Calculations on the initial uptake of (cyclopentadienyl)tris(dimethylamido)hafnium with no inhibitor on Pt(111) (clean) vs. a-SiO₂ (4.1 OH nm⁻²) (10 Pa precursor partial pressure) with transition-state theory on rev-vdW-DF2//r2SCAN+rVV10 (no better than guessing on published processes) (remark: this method missed its lab check on sticking probabilities; first steps on ideal surfaces, not a film's selectivity; one patch of a glass that a learned potential made; the slab has a lower form; this approach missed its lab check on selectivity; uptake on Pt(111) may be too high) yield a log10 of the relative uptake rate on Pt(111) versus SiO₂ at 150 °C of 0.0, a log10 of the relative uptake rate on Pt(111) versus SiO₂ at 250 °C of 0.0 and a log10 of the relative uptake rate on Pt(111) versus SiO₂ at 350 °C of 0.0.